Simulation summary

DFT-PBEsol gives TaLuLa2O7 (No. 65) an E_f of -3.35 eV atom⁻¹. PBE+U predicts that Mn4Sm3SrO12 (No. 6) has an E_f of -2.87 eV atom⁻¹. revPBE predicts that LuTaO4 (lutetium tantalate) (No. 115) has an E_f of -2.81 eV atom⁻¹. rev-vdW-DF2 predicts that AlCoBi2O6 (No. 25) (remark: not the ground state) has an E_f of -1.71 eV atom⁻¹.